* •Ge≡O3 defect near the GeO₂/Ge(110) interface, 2.0 angstroms inside the GeO₂ (amorphous) from interface 2: HISS (remark: one site in one model; the same calculation in HSE06 missed its lab check) transition level above valence band of Ge (+1/0) 0.01 eV, transition level above valence band of Ge (0/-1) 0.83 eV